tetragonal Li2TlAsS4 [I-42m, no. 121], (100)-oriented surface, 13.2 Å slab; HSE06; electron affinity χ: 3.93 eV